DFT results

With LAK on r2SCAN geometries, we obtain for an O atom (bonded to 2 In and 1 Ga at 1.84 to 2.15 Å) in amorphous InGaZnO4 with a low mass density of 4.75 g cm⁻³ (non-defective cell, melt-quench realization 2) (remark: such values missed their lab check; a learned potential made the glass) a quadrupole coupling C_Q of ¹⁷O of 5.21 MHz.